{"formula": "Mg2CdSe3", "sg": "Cc", "case": "carriers: holes", "xc": "HSE06 with spin-orbit coupling where it matters, at 300 K", "HSE06 hole DOS mass [m_e]": 1.49}
{"formula": "SrZn2O3", "sg": "Immm", "xc": "HSE06 with spin-orbit coupling where it matters, at 300 K", "HSE06 hole DOS mass [m_e]": 3.23}